Simulation summary

A Hf atom (in Cl3Hf; bonded to 3 Cl, and to 2 S of the surface) of the adsorbed product of the step S-H* + HfCl4 → S-HfCl3* + HCl on Ge(100)-2×1 surface saturated with H–Ge–Ge–SH dimers, all oriented the same way within a row (0.78 nm⁻² coverage) was studied in r2SCAN ΔSCF on r2SCAN+rVV10 geometries (remark: not checked against measurements; the product may have lower forms; less sure, as electrons probably drifted into a level that the hole pulls down; less sure for a transition metal in a compound), where its core-level Hf 4f7/2 binding-energy shift (relative to Hf bonded to 4 Cl in gaseous HfCl4) equals -2.52 eV and its final-state (screening) part of the Hf 4f7/2 shift (relative to Hf bonded to 4 Cl in gaseous HfCl4) equals -2.00 eV.
Within r2SCAN, an O atom (bonded to 1 In, 1 Ga and 1 Zn; 2.98 Å from the defect) at an O vacancy holding one H (charge -1; as H on metal; the missing O was bonded to 1 In, 1 Ga and 1 Zn; nearest metals Ga at 1.5 Å, In at 1.8 Å, Zn at 2.3 Å, In at 3.4 Å and Ga at 3.6 Å) in amorphous In-Ga-Zn oxide (In:Ga:Zn = 1:4:1) (remark: not checked against measurements; a learned potential made the glass; metals trap two of the electrons, and in HSE06 such forms are almost never as stable as charge +1; without the cell's charged background, about 0.2 eV higher per unit of positive charge; with the core hole its sign may differ) is found to have an initial-state O 1s binding-energy shift (relative to its element's mean in the defect-free film) of -0.34 eV and an initial-state O 1s binding-energy shift (relative to the same atom without the defect) of -0.12 eV.
Within r2SCAN, an extra Br atom in amorphous Ta2N (mean over cells, most stable site half filled in equilibrium with ideal Br2 gas) (remark: not checked against measurements; a cell of the glass isn't fully settled; a most stable site has a host atom moved to another place, and a lower one may have been missed; a site's energy may be too low, if the glass itself settled; a learned potential made the glass) is found to have a log10 of the gas pressure in bar (25 °C) of 15.2, a log10 of the gas pressure in bar (100 °C) of 14.0 and a log10 of the gas pressure in bar (400 °C) of 11.9.
Within r2SCAN, an In atom (neighbours O at 2.13, 2.18, 2.20 and 2.33 Å; nearest metal Zn at 3.07 Å; 2.33 Å from the defect) with the most spin in its sphere at an O vacancy with one H 2.5 Å away (charge 0; as H on metal; the missing O was bonded to 2 In and 2 Zn; the metals nearest to the vacant site are In at 2.3 Å, Zn at 2.4 Å, Zn at 2.4 Å, In at 2.8 Å and Zn at 2.9 Å) in amorphous InGaZnO4 (remark: not checked against measurements; a learned potential made the glass; it may ionize in a larger cell; this method's Ga and In couplings were 30 to 70% too small in two measured radicals; the isotropic part lacks core polarization; this form is never the stable one in HSE06) is found to have an isotropic ¹¹⁵In hyperfine coupling of 5225 MHz, a principal ¹¹⁵In hyperfine value (smallest in size) of 5192 MHz, a principal ¹¹⁵In hyperfine value (middle in size) of 5199 MHz and a principal ¹¹⁵In hyperfine value (largest in size) of 5284 MHz.
Within r2SCAN+rVV10, a 3-atom Ti cluster on hydroxylated monoclinic HfO2(-111), with 2.3 terminal OH and 2.3 bridging OH per nm² (lowest-energy configuration found, surface reaction allowed) (remark: this method missed its lab check; it reacts with the surface, and a lower structure may well be missing) is found to have an energy per atom relative to the bulk metal of 0.77 eV and a binding energy per atom against free atoms (positive if bound) of 4.11 eV.
Within r2SCAN, TaN (space group P-6m2, no. 187) (WC-type, (11-20)[0001] shear, other stress components relaxed) (remark: not checked against measurements; in r2SCAN an instability sets in before the peak) is found to have an engineering shear strain at the peak stress of 24.5 %.
Within HSE06, a substitutional In impurity at the Ga site complexed with a substitutional Mn impurity at the Ga site (In_Ga–Mn_Ga) in wurtzite GaN (charge -1, spin 5/2, about Cs symmetry, nucleus: Ga with 4 N at 1.91 to 1.96 Å, 3.23 Å from the atom with the most spin, mean of 2 alike) is found to have a quadrupole coupling eQVzz/h of ⁶⁹Ga of -11.8 MHz, a field-gradient asymmetry η of 0.22, a net spin on the atom (in its Voronoi cell) of 0.007 electrons, a net s spin on the atom (in its PAW sphere) of 0.002 electrons, a net p spin on the atom (in its PAW sphere) of 0.003 electrons and a net d spin on the atom (in its PAW sphere) of 0.002 electrons.
the Ni_n cluster (n = 4) on a clean wurtzite ZnO(10-10) slab (energetically preferred 3D or upright adsorption geometry) was studied in r2SCAN+rVV10, where its shortest Ni-Ni distance within the cluster equals 2.22 Å, its shortest distance to a surface O atom equals 1.88 Å, its net Bader charge on the cluster equals 0.51 e, its net Hirshfeld spin moment on the cluster equals 3.7 μB and its adhesion energy against the free cluster frozen in this shape (positive if bound) equals 5.38 eV.
Within r2SCAN+rVV10, a substrate-free ZrO2 film 6 cation layers thick, cut parallel to the (101) plane of the tetragonal P42/nmc crystal (indexed on a 3.6 × 3.6 × 5.2 Å cell, bare, doped with 1 N for O and 1 F for O per 45 Å² cell, dopants in the second cation layer) (remark: not checked against measurements) is found to have a mean change on doping in the bond vectors of cation layer 1 (counted from the face near the dopants) of 0.42 Å, a mean change on doping in the bond vectors of cation layer 2 (counted from the face near the dopants) of 0.37 Å, a mean change on doping in the bond vectors of cation layer 3 (counted from the face near the dopants) of 0.20 Å, a mean change on doping in the bond vectors of cation layer 4 (counted from the face near the dopants) of 0.07 Å, a mean change on doping in the bond vectors of cation layer 5 (counted from the face near the dopants) of 0.02 Å and a mean change on doping in the bond vectors of cation layer 6 (counted from the face near the dopants) of 0.02 Å.
an additional Br atom in a-Ta36Si14N50 (mean over sampled cells, zero-point vibrations neglected) was studied in RPBE on rescaled r2SCAN geometries (remark: not checked against measurements; a most stable site has a host atom moved to another place, and a lower one may have been missed; one hop may have a higher saddle; an unconverged hop may be higher; leaves out a cell with no converged saddle; for H in metallic glasses such barriers are mostly above the measured ones; a learned potential made the glass), where its activation energy of diffusion equals 4.22 eV.
Within r2SCAN, Sb migration by the vacancy mechanism in RhSi (space group Pnma) (on Si's site, paired with a vacancy of Si, axes b < a < c) (remark: not checked against measurements; activation energies built on it missed their lab check) is found to have a migration barrier (along [010]) of 1.54 eV, a upper bound on the migration barrier (in all three dimensions) of 2.89 eV and a top of the highest hop in which the guest moves (above the lowest guest-vacancy pair) of 1.54 eV.
A Zn atom (bonded to 4 O; 2.92 Å from the defect) at an O vacancy holding two H (charge 0; as two H on metals; the missing O was bonded to 2 Ga and 1 Zn; nearest metals Ga at 1.8 Å, Zn at 2.0 Å, Zn at 3.0 Å, Zn at 3.1 Å and Ga at 3.2 Å) in amorphous gallium zinc oxide with an atomic Ga:Zn ratio of 1:1 was studied in r2SCAN (remark: not checked against measurements; a learned potential made the glass; includes a lasting rearrangement of the glass; with the core hole its sign may differ), where its initial-state Zn 1s binding-energy shift (relative to its element's mean in the defect-free film) equals -0.41 eV and its initial-state Zn 1s binding-energy shift (relative to the same atom without the defect) equals -0.06 eV.
Within ωB97M-V//ωB97X-D3(BJ), the reactant complex of the gas-phase abstraction MoHCp(CO)3 + CH3 → MoCp(CO)3 + CH4 (S = 1/2) (remark: not checked against measurements) is found to have an enthalpy at 298 K relative to the separated reactants of -3.6 kJ/mol.
Within PBEsol, the band of the O-H stretch of hydrogen-bonded OH bonded to Si (one mode per cell) at the reacting site before the step O-H* + O-Ru(C5H5)* → (O)2Ru* + CpH (earlier: RuCp2 binds at O-H and loses Cp as CpH) on OH-terminated amorphous SiO2 (4.1 OH nm⁻²) (A_cell = 1.5 nm²) (remark: not checked against measurements; one small patch, and a learned potential made the glass; rough, from few k-points) is found to have an infrared intensity (per cell, summed over both in-plane directions) of 2200 km/mol.
Within r2SCAN+rVV10, the reaction SiH3CH3(g) → SiH3* + CH3* (dissociative adsorption) at two top atoms that face each other across a trough (bare Si and bare Si) on otherwise H-terminated Si(110) (lateral cell area of 1.25 nm²) (remark: this method missed its lab check on barriers) is found to have an activation barrier (from the adsorbed state) of 0.63 eV, a transition-state energy (relative to the separated reactants) of 0.39 eV, a reverse barrier of 2.60 eV and an overall barrier (largest rise from any state to a later one) of 0.63 eV.
Within DD-r2SCAN, Al on Si's site next to interstitial H in Si2N2O (space group Cmc21) (in its lowest form at each charge) (remark: the pair may not be bound; not checked against measurements) is found to have a lowest principal value of the elastic dipole (positive if it expands the crystal) (charge -2, Fermi level at the valence band top) of 3.9 eV, a middle principal value of the elastic dipole (positive if it expands the crystal) (charge -2, Fermi level at the valence band top) of 16.0 eV and a highest principal value of the elastic dipole (positive if it expands the crystal) (charge -2, Fermi level at the valence band top) of 18.0 eV.
the first saddle point on the aqueous pathway for Si-Si bond cleavage in SiH2(SiH3)-SiH3 (Si cluster model) by HF2⁻ (1 further explicit water, etchant at 1 mol/L, associative path; at this point: Si-F forms) was studied in B3LYP-D4/C-PCM, where its Si-Si distance (bond to the leaving group) equals 2.339 Å, its magnitude of the imaginary frequency equals 92 cm-1, its Si-F distance (forming bond) equals 2.192 Å and its angle between the forming bond and the bond to the leaving group equals 86 degrees.
The etch step *AsH2 + *AsH → *As + AsH3(g) (AsH3 forming from AsH2 and a neighbouring AsH; once the site has reacted with 3 HCl) on bare (110)-oriented GaAs substrate (1.35 nm² slab model) was studied in r2SCAN+rVV10 (remark: not checked against measurements; other bonds change too; the initial surface may have a lower form), where its reaction energy (to the separated products, at the best site found) equals 0.74 eV.
N migration toward the Al-terminated (110) face of Al3Ti from below (5.7 N/nm² adlayer (4/cell), weakest-bound atom, 2.15–5 Å deep → subsurface ≤ 2.15 Å deep, most stable site of each range, rest on the surface) was studied in r2SCAN+rVV10 + harmonic transition-state theory on rescaled rev-vdW-DF2 geometries and vibrations (remark: not checked against measurements; a lower route may have been missed), where its log10 of the rate constant in s⁻¹ (200 °C) equals 2.6, its log10 of the rate constant in s⁻¹ (300 °C) equals 4.4 and its log10 of the rate constant in s⁻¹ (400 °C) equals 5.7.
Within rev-vdW-DF2, an ordered monolayer of the carboxylic acid C7HF5O2 (R-COOH → RCOO* + ½ H2, R = pentafluorophenyl) on pristine (111) facet of Ir (grafting density 3.93 molecules/nm², 2 per simulation cell) (remark: not checked against measurements; a thicker slab probably binds a little more strongly) is found to have a reaction energy per molecule (from the uncoated surface and the gas, negative if favourable) of -1.30 eV and a reaction energy per area (from the uncoated surface and the gas, negative if favourable) of -5.1 eV/nm².
Within DD-PBE0 on HSE06 geometries, a substitutional Ga impurity at the Ti site complexed with an O vacancy (Ga_Ti–V_O) in rutile (TiO2) (charge 0, spin 1/2, about C1 symmetry, nucleus: Ga with 5 O at 1.83 to 1.95 Å, part of the defect, 7.3 Å from the atom with the most spin) (remark: the defect's images may have set the spin's place) is found to have a quadrupole coupling eQVzz/h of ⁶⁹Ga of 14.4 MHz and a net spin on the atom (in its Voronoi cell) of 0.000 electrons.
Within optB88-vdW//rev-vdW-DF2, SiHCl3* on TaSi2(10-12) (Si-terminated) with 7.9 Cl per nm² pre-adsorbed (lateral cell area: 1.53 nm²) (remark: the same calculation in rev-vdW-DF2 missed its lab check on clean surfaces; the surface itself rearranges; the layer rearranges into a lower form than its reference; may include a further rebuilding of the surface) is found to have an adsorption energy (negative if bound) of -0.41 eV.
Within r2SCAN, an extra Au atom in amorphous La2O3 (charge +3, mean over cells' lowest sites) (remark: this method missed its lab check; a learned potential made the glass) is found to have a distance from Au to its nearest atom of 1.99 Å.
An In atom (bonded to 6 O; to 5 O without the defect; 3.92 Å from the defect) at an O vacancy holding one H (charge +1; as H on metal; the missing O was bonded to 4 In; nearest metals In at 2.1 Å, In at 2.2 Å, In at 2.3 Å, In at 2.8 Å and In at 3.8 Å) in non-crystalline In–Ga–Zn oxide with [In]:[Ga]:[Zn] = 4:1:1 was studied in r2SCAN (remark: such values missed their lab check, which had only other elements; a learned potential made the glass), where its quadrupole coupling C_Q of ¹¹⁵In equals 214 MHz and its field-gradient asymmetry η equals 0.89.
Within HSE06 ΔSCF on r2SCAN geometries, a vacancy of Mo next to interstitial H in 2H-MoS2 (space group P63/mmc) (2H polytype, at the measured lattice, charge -3, atom: S with 2 Mo at 2.35 to 2.36 Å, 2.5 Å from the defect) (remark: such values missed their lab check, which had only other elements; an unsure alignment) is found to have a core-level S 2p binding-energy shift (relative to the perfect crystal) of -2.54 eV.
Within RPBE on r2SCAN geometries, a recoiling Te atom in Sb2Te3 (tetradymite structure, bonded to 6 Sb, 140-atom cell at 0 K, at r2SCAN+rVV10's lattice, kicked about 3° off the line of one of its bonds, towards that neighbour, 3° from pointing at a bonded neighbour, 132° from the c axis, on a line that passes 0.2 Å from the Sb atom 3.2 Å ahead, one trajectory after a recoil of 9.09 eV) (remark: not checked against measurements) is found to have an energy stored in the relaxed damage of 1.13 eV.
Within HSE06 on r2SCAN geometries, In2O3:Mo (Ia-3, [Mo] = 9.5×10²⁰ cm⁻³, 3.12% of In sites) (ordered array of neutral impurities, 6 nearest-neighbor O, pure host's r2SCAN lattice, local symmetry -3, spin-orbit coupling neglected) (remark: not checked against measurements; another form is close in energy, and other methods may prefer it) is found to have a shift on doping of the lowest level into which the conduction band edge splits (majority spin) of -0.274 eV, a spectral weight of the lowest level into which the conduction band edge splits (majority spin) of 15 %, a shift on doping of the second-lowest level into which the conduction band edge splits (majority spin) of 0.129 eV and a spectral weight of the second-lowest level into which the conduction band edge splits (majority spin) of 84 %.
the gas-phase oxidative addition WCp2 + Cl2 → WCp2Cl2 was studied in ωB97M-V//ωB97X-D3(BJ) (remark: this method missed its lab check on activation energies; strong spin-orbit coupling is left out), where its activation enthalpy at 298 K (from separated reactants, triplet path) equals -9.9 kJ/mol.
A free-standing 0.71 nm thick (111) film of Ag (space group Fm-3m) (3 atomic layers, with 6.9 Cl atoms/nm² adsorbed in an ordered layer on the top face) was studied in RPBE on rescaled r2SCAN geometries (remark: not checked against measurements; the adsorbed atoms are so close that they probably repel and overlap), where its adsorption energy per Cl atom (against ½ Cl2, negative if bound, without zero-point energy) equals -0.80 eV.
Within r2SCAN, Mg on Si's site next to Si on C's site in 4H-SiC (space group P63mc) (on the quasi-cubic site of C and the quasi-cubic site of Si, net spin 2 μB at charge +2 and 1 μB at charge +1, in a metastable form at charge +1) (remark: one charge is never the lowest (negative U); it has rearranged away from the named sites; such values missed their lab check) is found to have an emission width at 0 K (electron capture at charge +2) of 0.33 eV and an emission width at 0 K (hole capture at charge +1) of 0.36 eV.
An O atom (bonded to 3 Ga; 3.39 Å from the defect) at interstitial H (charge +1; as a hydroxyl; nearest metals Ga at 2.3 Å, Ga at 2.5 Å, In at 2.8 Å, Ga at 2.8 Å and In at 3.3 Å) in amorphous indium gallium oxide with an atomic In:Ga ratio of 1:5 was studied in r2SCAN (remark: such values missed their lab check; a learned potential made the glass; includes a lasting rearrangement of the glass), where its quadrupole coupling C_Q of ¹⁷O equals 4.02 MHz and its field-gradient asymmetry η equals 0.67.
Within PBE0-D3(BJ) on r2SCAN+rVV10 geometries, the reaction Al-O + H2S → Al-SH + H-O of one molecule with one Al-O bond in LaAlO3 glass (one site chosen for a low-lying TS, bond length 1.73 Å, attacked Al neighbors: 4 O, leaving O neighbors: 2 Al + 1 La, angles to the bond: 114°, 138°) (remark: a learned potential made the glass) is found to have a calculated gap of the cell at Γ (before the molecule comes) of 6.00 eV and a calculated gap of the cell at Γ (with the molecule beside it, before it reacts) of 6.04 eV.